| Formula | System | Functional | Electron affinity (EA) [eV] |
|---|---|---|---|
| GeCrTe3 | V substituting for Cr in a sheet, 25% V | DFT (PBE) | 4.92 |